YPdNiIn(110) surface (F4̄3m), slab thickness = 9.3 Å / N12 / electronic density of states near the Fermi level (within about 0.2 eV): 0.631 states/eV per atom
Ru2CuAl3 (Pmma), (001) surface, 12.6 Å film / DFT (LDA) / electronic density of states near the Fermi level (within about 0.2 eV): 0.625 states/eV per atom
TiMo2Al (F-43m), (110) surface, 4.4 Å film / DFT-PBEsol / electronic density of states near the Fermi level (within about 0.2 eV): 1.053 states/eV per atom
Hf6ZrTi2 (P6/mmm) / vdW-DF3-opt2 / electronic density of states near the Fermi level (within about 0.2 eV): 0.952 states/eV per atom